Calculated properties

SrAl2S4 in I422, -1.6% biaxial strain in the (110) plane; r2SCAN+D3(BJ); calculated smallest direct gap: 4.324 eV
tetragonal La₂Pd₂O₅ in P4₂/m; r2SCAN50+SOC; calculated smallest direct gap: 6.659 eV
monoclinic GaAlS₃ in Cc, +1.5% [001] uniaxial strain; SOGGA11-X; calculated smallest direct gap: 5.238 eV
GeSi2 in Imma, at 4 GPa; N12-SX; calculated smallest direct gap: 1.635 eV
RbK2H2F in I4/mmm, +1.5% biaxial strain in the (001) plane; M08-SO; calculated smallest direct gap: 6.735 eV
Li2H6PtO6 in P-3, -2.25% biaxial strain in the (0001) plane, other dimensions held; B1WC; calculated smallest direct gap: 4.412 eV
Li2AgBiF6 in R3; optB88-vdW; calculated smallest direct gap: 3.534 eV
cubic lead metasilicate in Pm-3m, -1.5% biaxial strain parallel to (001); PBEsol; calculated smallest direct gap: 2.873 eV
CaB2HfO6 in R-3c; HSE06; calculated smallest direct gap: 7.006 eV
BaWO4 in P21/m; HSE06; calculated smallest direct gap: 3.863 eV
trigonal CaMg₅P₄ in P-3m1; MS1; calculated smallest direct gap: 2.769 eV
In3Ga2P3As2 in Imm2; HSE06; calculated smallest direct gap: 1.144 eV
rhombohedral Cd₄ZnS₂Te₃ in R3m; r2SCAN+rVV10; calculated smallest direct gap: 0.524 eV
trigonal InGaAlP₃ in P3m1, (0001) in-plane biaxial strain of +1.5%, no out-of-plane cell relaxation; HSE06; calculated smallest direct gap: 1.838 eV
AgAlO2 in P63/mmc, +0.75% uniaxial strain along [1-100]; DD-RSH-CAM; calculated smallest direct gap: 4.746 eV
tetragonal ScAgSe₂ in P-42₁m; SCAN; calculated smallest direct gap: 0.807 eV